Calculated properties

PBEsol gives ordered Tl$_{3}$Si$_{0.5}$Ge$_{0.5}$F$_{7}$ (#65) (remark: doubtful: the cell and its end members may not have kept one structure) a ΔH$_{mix}$ relative to Tl$_{3}$GeF$_{7}$ (P4/mbm) and Tl$_{3}$SiF$_{7}$ (P4/mbm) of 0.254 meV per atom.